Computed values

Na$_4$AgCl$_5$ [R$\bar{3}$m] was studied in DFT-PBEsol, where its formation energy equals -1.56 eV per atom.